DFT results

## HfNI, sheet
SCAN results
E_vac − E_VBM: 5.26 eV

## BiSbSe3, sheet, +0.75% biaxial strain in its plane
r2SCAN+D4 results
remark: doubtful
E_vac − E_VBM: 5.96 eV

## SnSSe, 2D form, in-plane uniaxial ε = +0.75%, ⊥ shortest lattice translation
PBEsol+D3(BJ) results
remark: doubtful
E_vac − E_VBM: 6.42 eV

## WSSe, 2D form
SCAN results
remark: doubtful
E_vac − E_VBM: 6.00 eV

## HfZrSe4, 2D form, ε_biax = +3% in plane
PBE results
E_vac − E_VBM: 5.75 eV

## GeBiSbTe4, 2D form, ε_biax = -2% in plane
HSE06 results
remark: doubtful
E_vac − E_VBM: 4.72 eV

## As2Te3, sheet
PBE+D3 results
E_vac − E_VBM: 4.81 eV

## GeCrTe3, 2D form, ε_biax = +2.4% in plane
LDA results
E_vac − E_VBM: 5.47 eV